Simulation summary

crystal  symmetry  method  result
ZrIrGa  #62  DFT-r2SCAN  imaginary part of the interband dielectric function at 3 eV 17; imaginary part of the interband dielectric function at 5 eV 11
Ca5Zn3  P4/mmm  DFT-r2SCAN  imaginary part of the interband dielectric function at 0.5 eV 49; imaginary part of the interband dielectric function at 0.75 eV 33; imaginary part of the interband dielectric function at 1 eV 18; imaginary part of the interband dielectric function at 1.25 eV 13; imaginary part of the interband dielectric function at 1.5 eV 13; imaginary part of the interband dielectric function at 2 eV 4.6
Ga3AsTe3  Cm  r2SCAN+rVV10  imaginary part of the interband dielectric function at 0.5 eV 0.41; imaginary part of the interband dielectric function at 0.75 eV 0.60; imaginary part of the interband dielectric function at 1 eV 1.1; imaginary part of the interband dielectric function at 1.25 eV 1.6; imaginary part of the interband dielectric function at 1.5 eV 1.9; imaginary part of the interband dielectric function at 2 eV 4.4
Ni5Si2P3  Pbca  DFT-r2SCAN  imaginary part of the interband dielectric function at 3 eV 14; imaginary part of the interband dielectric function at 5 eV 12
SrInGa3  #63  DFT-r2SCAN  imaginary part of the interband dielectric function at 3 eV 16; imaginary part of the interband dielectric function at 5 eV 5.5
Pd3GeBi2  Cmc21  DFT-r2SCAN  imaginary part of the interband dielectric function at 0.5 eV 91; imaginary part of the interband dielectric function at 0.75 eV 59; imaginary part of the interband dielectric function at 1 eV 61; imaginary part of the interband dielectric function at 1.25 eV 49; imaginary part of the interband dielectric function at 1.5 eV 34; imaginary part of the interband dielectric function at 2 eV 23
Ta4Nb3W2  #12  DFT-r2SCAN  imaginary part of the interband dielectric function at 3 eV 19; imaginary part of the interband dielectric function at 5 eV 20
YPtZn2Al  Imm2  DFT-r2SCAN  imaginary part of the interband dielectric function at 0.5 eV 69; imaginary part of the interband dielectric function at 0.75 eV 46; imaginary part of the interband dielectric function at 1 eV 36; imaginary part of the interband dielectric function at 1.25 eV 29; imaginary part of the interband dielectric function at 1.5 eV 22; imaginary part of the interband dielectric function at 2 eV 9.9
Ca3ZnGa2  #65  DFT-r2SCAN  imaginary part of the interband dielectric function at 0.5 eV 21; imaginary part of the interband dielectric function at 0.75 eV 11; imaginary part of the interband dielectric function at 1 eV 8.1; imaginary part of the interband dielectric function at 1.25 eV 11; imaginary part of the interband dielectric function at 1.5 eV 15; imaginary part of the interband dielectric function at 2 eV 11
Li2AuBi  #216  DFT-r2SCAN  imaginary part of the interband dielectric function at 0.5 eV 24; imaginary part of the interband dielectric function at 0.75 eV 19; imaginary part of the interband dielectric function at 1 eV 16; imaginary part of the interband dielectric function at 1.25 eV 15; imaginary part of the interband dielectric function at 1.5 eV 13; imaginary part of the interband dielectric function at 2 eV 12
AcTl3  #221  DFT-r2SCAN  imaginary part of the interband dielectric function at 0.5 eV 137; imaginary part of the interband dielectric function at 0.75 eV 62; imaginary part of the interband dielectric function at 1 eV 44; imaginary part of the interband dielectric function at 1.25 eV 26; imaginary part of the interband dielectric function at 1.5 eV 23; imaginary part of the interband dielectric function at 2 eV 15
Mg8Ni2Pd  #12  DFT-r2SCAN  imaginary part of the interband dielectric function at 0.5 eV 79; imaginary part of the interband dielectric function at 0.75 eV 40; imaginary part of the interband dielectric function at 1 eV 22; imaginary part of the interband dielectric function at 1.25 eV 20; imaginary part of the interband dielectric function at 1.5 eV 21; imaginary part of the interband dielectric function at 2 eV 21
Ni2TiGa  P63/mmc  DFT-r2SCAN  imaginary part of the interband dielectric function at 3 eV 22; imaginary part of the interband dielectric function at 5 eV 8.8
Sc4Bi2AsSe  #10  DFT-r2SCAN  imaginary part of the interband dielectric function at 3 eV 12; imaginary part of the interband dielectric function at 5 eV 8.5
Ca4Pt2Cu  #166  DFT-r2SCAN  imaginary part of the interband dielectric function at 0.5 eV 40; imaginary part of the interband dielectric function at 0.75 eV 46; imaginary part of the interband dielectric function at 1 eV 38; imaginary part of the interband dielectric function at 1.25 eV 23; imaginary part of the interband dielectric function at 1.5 eV 15; imaginary part of the interband dielectric function at 2 eV 17
Sr2AuIn5  Cmcm  DFT-r2SCAN  imaginary part of the interband dielectric function at 0.5 eV 56; imaginary part of the interband dielectric function at 0.75 eV 61; imaginary part of the interband dielectric function at 1 eV 37; imaginary part of the interband dielectric function at 1.25 eV 32; imaginary part of the interband dielectric function at 1.5 eV 33; imaginary part of the interband dielectric function at 2 eV 23
ScInSn2  #123  DFT-r2SCAN  imaginary part of the interband dielectric function at 0.5 eV 85; imaginary part of the interband dielectric function at 0.75 eV 59; imaginary part of the interband dielectric function at 1 eV 44; imaginary part of the interband dielectric function at 1.25 eV 42; imaginary part of the interband dielectric function at 1.5 eV 36; imaginary part of the interband dielectric function at 2 eV 24
Rh5PtZn6  #65  DFT-r2SCAN  imaginary part of the interband dielectric function at 3 eV 11; imaginary part of the interband dielectric function at 5 eV 4.7
SrAu4Cd2  #139  DFT-r2SCAN  imaginary part of the interband dielectric function at 0.5 eV 28; imaginary part of the interband dielectric function at 0.75 eV 30; imaginary part of the interband dielectric function at 1 eV 28; imaginary part of the interband dielectric function at 1.25 eV 29; imaginary part of the interband dielectric function at 1.5 eV 29; imaginary part of the interband dielectric function at 2 eV 27
GdTcRhSi2  #119  DFT-r2SCAN  imaginary part of the interband dielectric function at 3 eV 10; imaginary part of the interband dielectric function at 5 eV 8.8
CoB  #62  DFT-r2SCAN  imaginary part of the interband dielectric function at 0.5 eV 23; imaginary part of the interband dielectric function at 0.75 eV 29; imaginary part of the interband dielectric function at 1 eV 50; imaginary part of the interband dielectric function at 1.25 eV 53; imaginary part of the interband dielectric function at 1.5 eV 47; imaginary part of the interband dielectric function at 2 eV 27
Th2SbN2  #139  DFT-r2SCAN  imaginary part of the interband dielectric function at 3 eV 4.9; imaginary part of the interband dielectric function at 5 eV 9.6
FePt  #12  DFT-r2SCAN  imaginary part of the interband dielectric function at 0.5 eV 46; imaginary part of the interband dielectric function at 0.75 eV 39; imaginary part of the interband dielectric function at 1 eV 31; imaginary part of the interband dielectric function at 1.25 eV 28; imaginary part of the interband dielectric function at 1.5 eV 29; imaginary part of the interband dielectric function at 2 eV 23
NbAu8Al2  #12  DFT-r2SCAN  imaginary part of the interband dielectric function at 0.5 eV 103; imaginary part of the interband dielectric function at 0.75 eV 75; imaginary part of the interband dielectric function at 1 eV 48; imaginary part of the interband dielectric function at 1.25 eV 34; imaginary part of the interband dielectric function at 1.5 eV 31; imaginary part of the interband dielectric function at 2 eV 23
YNi4Sb2  #136  DFT-r2SCAN  imaginary part of the interband dielectric function at 3 eV 9.8; imaginary part of the interband dielectric function at 5 eV 8.1
La3Ru2Ga9  #71  DFT-r2SCAN  imaginary part of the interband dielectric function at 0.5 eV 54; imaginary part of the interband dielectric function at 0.75 eV 55; imaginary part of the interband dielectric function at 1 eV 39; imaginary part of the interband dielectric function at 1.25 eV 33; imaginary part of the interband dielectric function at 1.5 eV 30; imaginary part of the interband dielectric function at 2 eV 23
Mg3Au4Ga7  #12  DFT-r2SCAN  imaginary part of the interband dielectric function at 3 eV 12; imaginary part of the interband dielectric function at 5 eV 3.2
Hf2WB6  #191  DFT-r2SCAN  imaginary part of the interband dielectric function at 3 eV 12; imaginary part of the interband dielectric function at 5 eV 11
Ba2MgGa4Ge3  #115  DFT-r2SCAN  imaginary part of the interband dielectric function at 3 eV 16; imaginary part of the interband dielectric function at 5 eV 6.0
Ti6CoSe2  #189  DFT-r2SCAN  imaginary part of the interband dielectric function at 3 eV 18; imaginary part of the interband dielectric function at 5 eV 7.5
Zr8Al2C3N3  P-3m1  DFT-r2SCAN  imaginary part of the interband dielectric function at 3 eV 11; imaginary part of the interband dielectric function at 5 eV 7.4
Sc2Pd3Si5  #72  DFT-r2SCAN  imaginary part of the interband dielectric function at 3 eV 15; imaginary part of the interband dielectric function at 5 eV 8.0